Simulation summary

Al$_3$Ni$_3$Co in Imm2 by rMS-RPBEl => average DOS within approximately ±0.2 eV of the Fermi level 0.622 states/eV per atom, spin polarisation in the vicinity of the Fermi level -22.03 %, largest atomic spin magnetic moment 1.469 Bohr magnetons
Mg2IrCuO6 in R3, neutral Mg vacancy (site 1 of 2), 40-atom cell, from the pure elements by GGA-PBEsol => formation energy E$_f$ 6.37 eV
NiSr$_2$Ge in R3m, Si$_\text{Ge}$ center, 1 of 7 replaced by GGA-PBEsol => average DOS within approximately ±0.4 eV of the Fermi level 0.854 states/eV per atom
Co$_3$Rh in P6$_3$/mmc, H$_\text{i}^{0}$ center, supercell size: 24 atoms by r²SCAN => average DOS within approximately ±0.4 eV of the Fermi level 0.765 states/eV per atom, spin polarisation in the vicinity of the Fermi level -61.09 %, net μ$_{spin}$ per cell 38.51 Bohr magnetons, largest atomic spin magnetic moment 2.025 Bohr magnetons
Al$_5$Ag in P3m1, Cd$_\text{Al}$ center (site 6 of 10), 1 of 40 replaced by r²SCAN => substitutional energy 0.75 eV
CoTiAs in Pnma, vanadium substitutional on titanium, 1 of 8 replaced by r²SCAN => substitutional energy 1.12 eV
Pd$_2$PtCo$_3$ in C2/m by r2SCAN+rVV10 => computed E$_{gap}$ 0.00 eV
Nb2Ru in I4/mmm, neutral Nb vacancy, 27-atom cell by r²SCAN (remark: doubtful) => average DOS within approximately ±0.4 eV of the Fermi level 0.690 states/eV per atom
Ti$_6$CON in P4$_2$nm by MACE-MPA-0 (machine-learned potential) => ΔH$_f$ -1.33 eV atom⁻¹
Sr3FeSn2O9 in P-3m1 by HSE => volume per atom 12.7 Å3/atom
Au in Fm$\bar{3}$m, Hf$_\text{Au}$ center, 1 of 27 replaced by r²SCAN => average DOS within approximately ±0.4 eV of the Fermi level 0.345 states/eV per atom
GaRhTa$_4$ in I422 by optPBE-vdW => average DOS within approximately ±0.4 eV of the Fermi level 0.915 states/eV per atom
Mo$_2$AsS$_2$ in P2$_1$/m, (010)-oriented surface, 9.5 Å thick by GGA-PBEsol => average DOS within approximately ±0.2 eV of the Fermi level 0.450 states/eV per atom
CdC4N2H4Cl2 in C2/m by HISS => computed E$_g$ (direct) 4.731 eV
trirutile VTa$_2$O$_6$, (100)-oriented surface, 4.8 Å thick by r2SCAN+rVV10 (remark: not the ground state) => E$_{vac}$ − E$_{CBM}$ 4.31 eV
Mn2AlSi, (100) film, about 8 Å thick (on the ordered crystal's own axes), with In for the outermost Al by r²SCAN => total magnetic moment per atom 1.45 μ_B/atom
AlRu$_4$Ti$_3$ in I4/mmm by SOGGA (remark: doubtful: it includes the strain energy of another functional's geometry) => ΔH$_f$ -0.75 eV atom⁻¹
Au5In in R32, Pb substituting for In, 1 in 4 by r²SCAN (remark: doubtful) => average DOS within approximately ±0.4 eV of the Fermi level 0.322 states/eV per atom
FeMoTi$_6$ in I4/mmm, Ta$_\text{Mo}$ center, 1 of 4 replaced by r²SCAN => substitutional energy 1.07 eV
InHBr in C2/m by GGA-PBEsol => volume per atom 28.8 Å3/atom
GaNiCoFe in I$\bar{4}$m2, Fe$_\text{Ga}^{0}$ center, supercell size: 32 atoms by GGA-PBEsol => average DOS within approximately ±0.4 eV of the Fermi level 0.714 states/eV per atom, spin polarisation in the vicinity of the Fermi level -40.97 %, net μ$_{spin}$ per cell 34.84 Bohr magnetons, largest atomic spin magnetic moment 2.692 Bohr magnetons
roquesite (InCuS$_2$), Ir$_\text{Cu}$ center, 1 of 8 replaced by DFT-LDA (remark: doubtful: the moment doesn't fit the electron count, so bands are partly filled on this k-mesh) => net μ$_{spin}$ per cell 0.741 Bohr magnetons, largest atomic spin magnetic moment 0.379 Bohr magnetons
Y6AsSb5 in C2/m by r²SCAN => volume per atom 29.0 Å3/atom
MoW$_6$ in Fmmm by EAM (force field) => volume per atom 15.8 Å3/atom